Computed values

Pd at the coincidence interface of Rh(111) with β-Si3N4(0001), most stable site, one solute atom per 1.56 nm², matched at 25:3 surface cells, rotated by 30°, Si3N4 strained by 2% and 2% by DFT (r2SCAN) (remark: an idealized interface, with no sites tried inside the Si3N4) => nearest Rh neighbor distance of the Pd solute 2.64 Å, nearest Si neighbor distance of the Pd solute 2.81 Å, nearest N neighbor distance of the Pd solute 2.95 Å, Bader charge of the palladium solute -0.05 e, atomic magnetic moment of the Pd solute, Hirshfeld partitioning 0.00 μ_B, Voronoi cell volume of the Pd solute 15.5 Å³